{"compound": "amorphous SiO₂ slab bearing 4.1 OH per square nanometer of surface", "system": "band of the symmetric C-H stretch of CH2 bonded to C and Si (one mode per cell) at the reacting site after the step O-H* + Si(nPr)(OMe)3 → O-Si(nPr)(OMe)2* + MeOH, 1.5 nm² cell", "method": "PBEsol", "remark": "not checked against measurements; one small patch, and a learned potential made the glass; the product may have lower forms", "infrared intensity (per cell, field normal to the surface) [km/mol]": 0.2}
{"compound": "Al_Zn with added H near the a-HfO₂/a-InGaZn₄O₇ interface", "system": "6.8 Å into the amorphous InGaZn4O7 from interface 1", "method": "HSE06", "remark": "one site in one model; not checked against measurements", "binding energy (positive if bound) relative to a free H atom (Fermi level at the VBM of amorphous InGaZn4O7) [eV]": 4.71, "binding energy (positive if bound) relative to a free H atom (Fermi level at mid-gap of amorphous InGaZn4O7) [eV]": 3.47, "binding energy (positive if bound) relative to a free H atom (Fermi level at the CBM of amorphous InGaZn4O7) [eV]": 2.24}